DFT results

Y2GaVO7 (Cm, monoclinic), -0.75% strain applied along the [010] axis; GGA-PBEsol; longest center-to-vertex distance in the V coordination polyhedron: 1.742 angstrom; mean lateral strain ε_lat: 0.278 %
Ta2VC3 (Immm), -2.4% biaxial strain in the (001) plane; r²SCAN; longest center-to-vertex distance in the V coordination polyhedron: 2.157 angstrom; εzz (z normal to the (001) plane): 1.633 %
VTaSe4 (Cmmm, orthorhombic), +0.75% strain applied along the [001] axis; GGA-PBE; longest center-to-vertex distance in the V coordination polyhedron: 2.606 angstrom; mean lateral strain ε_lat: -0.212 %
Te2V2O9 (Fdd2, orthorhombic), +1% (001) biaxial strain; GGA-PBE; longest center-to-vertex distance in the V coordination polyhedron: 2.097 angstrom; εzz (z normal to the (001) plane): -0.415 %
HfTiV2O8 (Imm2, orthorhombic), +0.8% (001) biaxial strain; LDA; longest center-to-vertex distance in the V coordination polyhedron: 1.981 angstrom; εzz (z normal to the (001) plane): -0.600 %
TaVO5 (Pm, monoclinic), 10 GPa; GGA-PBE; longest center-to-vertex distance in the V coordination polyhedron: 1.680 angstrom; relative volume change: -10.79 %
WTiV2O8 (C2/m, monoclinic), +4.5% strain applied along the [100] axis; GGA-PBE; longest center-to-vertex distance in the V coordination polyhedron: 2.042 angstrom; mean lateral strain ε_lat: -1.654 %
Ti3VB4 (Pm, monoclinic), +3% (001) biaxial strain; GGA-PBE; longest center-to-vertex distance in the V coordination polyhedron: 2.326 angstrom; εzz (z normal to the (001) plane): -1.381 %
Ta3VO10 (Pm, monoclinic), -1% (001) biaxial strain; GGA-PBE; longest center-to-vertex distance in the V coordination polyhedron: 1.758 angstrom; εzz (z normal to the (001) plane): 0.865 %
TiVO4 (Pnc2, orthorhombic); GGA-PBEsol; longest center-to-vertex distance in the V coordination polyhedron: 2.008 angstrom
K2LiVS4 (Fddd, orthorhombic), +2% (001) biaxial strain; GGA-PBEsol; longest center-to-vertex distance in the V coordination polyhedron: 2.150 angstrom; εzz (z normal to the (001) plane): -1.296 %
VSnS4 (P2/m), +3% biaxial strain in the (100) plane; PBE+D3(BJ); longest center-to-vertex distance in the V coordination polyhedron: 2.419 angstrom; εzz (z normal to the (100) plane): -2.717 %
HfTi2VO8 (Cmmm, orthorhombic); LDA; longest center-to-vertex distance in the V coordination polyhedron: 1.953 angstrom
NbV2Si6 (C222), at 6 GPa; GGA-PBEsol; longest center-to-vertex distance in the V coordination polyhedron: 2.690 angstrom; relative volume change: -3.010 %